Computed values

[r2SCAN meta-GGA] Zn2MgSr2 [Immm]: quadrupole coupling size (Mg) = 6.89 MHz, highest NQR line (Mg) = 2.07 MHz, field gradient Vzz (Zn) = 2.56 ×10²¹ V/m², field gradient's asymmetry (Zn) = 0.40, quadrupole coupling size (Zn) = 7.56 MHz, highest NQR line (Zn) = 2.20 MHz